Simulation summary

Ru2Al3 (space group I4/mmm)
functional: PBEsol + defect scattering theory
remark: not checked against measurements
residual resistivity per at.% of excess Ru (dilute limit, with Ru on Al's site as the compensating defect, at the 2a Al site): 64.0 μΩ cm
residual resistivity per at.% of excess Al (dilute limit, with Al on Ru's site as the compensating defect): 43.6 μΩ cm